Formula & Symmetry & Theory & E$_{surf}$ [J/m²] \\
\hline
(112) FeGa surface & Pmna & r2SCAN meta-GGA & 1.26 \\